| crystal | space group | method | L* (CIELAB colour) | a* (CIELAB colour) | CIELAB b* | C* value in CIELAB color space |
|---|---|---|---|---|---|---|
| YMgIr2Ga2 | P-3m1 | DFT-r2SCAN | 79 | 1 | 5 | 5 |